Calculated properties

[DD-RSH-CAM] Pb2CdO2Cl2 (C2/m): computed band gap = 4.15 eV
[LDA] InAl₅N₆ (P31m): volume = 10.9 Å³ per atom
[PET-OMAD-S (machine-learned potential)] ZrTiGe₂Si₂ (C2): bulk modulus = 120 GPa
[MACE-MPA-0 (machine-learned potential)] FeCo₂PdN (P4/mmm), +3.38% shear deformation between [110] and [001]: energy relative to the unstrained cell = 3.694 meV/atom, shear stress = 3.201 GPa
[HSE] SrMgZnGa₂ (I4̄m2), -0.75% (110) biaxial strain: density of states within about 0.2 eV of the Fermi level = 0.370 states/eV per atom, energy relative to the unstrained cell = 0.721 meV/atom, mean in-plane stress, positive in tension = -0.754 GPa
[CHGNet 0.3.0 (machine-learned potential)] Mg₂ScSn (P4/mmm), (001) plane strained biaxially by +2.4%, remaining dimensions unchanged: energy relative to the unstrained cell = 7.190 meV/atom, mean in-plane stress, positive in tension = 1.972 GPa
[HSE] HfTiHg (P4/nmm), same cell size and shape as HfTiAg: computed band gap = 0.00 eV
[HISS] BaAuZn2 (R3m): computed band gap = 0.00 eV
[optB88-vdW] Hf₅Ta₃V₄ (I4mm) (remark: doubtful: it includes the strain energy of another functional's geometry): energy of formation = 0.07 eV per atom
[HSE] Au₄MnCu (P2/m): volume = 16.5 Å³ per atom
[GGA-PBEsol] Sr₂LuPO₆ (Fm3̄m) (remark: doubtful): hole mass (harmonic mean over directions) = 1.504 m_e
[PET-OMat-S (machine-learned potential)] BaHfBi₂ (R3̄m), +2% (0001) biaxial strain: lowest optical phonon at the zone centre (negative if imaginary) = 68.97 cm⁻¹
[r²SCAN] Cs₂K₂ZnP₂ (R3̄m): lowest optical phonon at the zone centre (negative if imaginary) = 40.03 cm⁻¹, mean electronic relative permittivity = 4.465, long-wavelength refractive index (mean over directions) = 2.113
[LAK] Be₂Mg₃Se₅ (R3m): mean electron mass = 0.40 electron masses
[r2SCAN+rVV10] Zr₂Ti₂Ru (R3̄m): volume = 18.3 Å³ per atom
[GGA-PBEsol] Ta₈Al (I4/mmm), +0.5% (001) biaxial strain (remark: without LO-TO splitting): top optical phonon = 294 cm⁻¹
[r2SCAN+D3(BJ)] CaHgAsCl (R3̄m): lowest optical phonon at the zone centre (negative if imaginary) = 26.74 cm⁻¹
[r²SCAN] LiLu₂RuO₆ (P2₁/c), -2.4% strain applied along the [010] axis: lowest optical phonon at the zone centre (negative if imaginary) = 58.72 cm⁻¹
[GGA-PBEsol] Ca₃SeTe₂ (P3̄m1): bulk modulus = 44 GPa
[GGA-PBEsol] MgInZr₈Ag₂ (I4/mmm), same cell size and shape as MgInZr₈Cu₂ (remark: without LO-TO splitting): top optical phonon = 279 cm⁻¹
[PET-OMat-S (machine-learned potential)] B₂NP (P4̄m2), -1% (001) biaxial strain: mean lattice thermal conductivity at 300 K = 123.4 W/(m K), lattice thermal conductivity across the c axis at 300 K = 129.1 W/(m K), lattice thermal conductivity along the c axis at 300 K = 112.0 W/(m K), mean lattice thermal conductivity at 300 K with a single isotope of each element = 130.6 W/(m K)
[GGA-PBEsol] Ga2Al3P4As (Imm2), -1.2% biaxial strain in the (010) plane: energy relative to the unstrained cell = 3.262 meV/atom, mean in-plane stress, positive in tension = -2.113 GPa
[GGA-PBEsol] ordered Sc₀.₂₅Al₀.₇₅N (P3m1): volume = 11.3 Å³ per atom
[revPBE0] BeHgMgTe₃ (Imm2): volume = 30.6 Å³ per atom